First-principles data

intermetallic VMo$_2$Mn [F$\bar{4}$3m, cubic]
functional: MACE-MPA-0 (machine-learned potential)
heat of formation: -0.06 eV per atom

VMoSSe₃ [No. 156], lattice parameters set to NbMoSSe₃ values
functional: HSE06+D3(BJ)
net magnetic moment μ: 0.17 μ_B/atom

Sr2LiSi [Amm2]
functional: r2SCAN meta-GGA
intrinsic resistivity at 300 K: 101.5 micro-ohm cm

intermetallic LaYGa$_2$Al$_2$ [P$\bar{3}$m1, trigonal]
functional: PET-OMat-S (machine-learned potential)
heat of formation: -0.59 eV per atom

intermetallic Ta$_7$Al [Cmmm, orthorhombic], lattice parameters set to V$_7$Al values
functional: r2SCAN meta-GGA
calculated bandgap energy: 0.00 eV

Zn$_3$Hg$_3$Se$_3$STe$_2$ [Cm, monoclinic]
functional: DFT (PBEsol)
v$_t$ (polycrystal): 1.653 km/s
Debye temperature (elastic): 184.9 K

intermetallic CaPtLi$_2$ [P4/mmm, tetragonal]
functional: r²SCAN+SOC
density of electronic states g(E) within roughly 0.2 eV on either side of the Fermi level: 0.315 states/eV per atom

PtPdAl2 [Fm-3m]
functional: DFT-LDA
lowest Γ-point phonon frequency excluding acoustic modes (imaginary reported as negative): 110.9 1/cm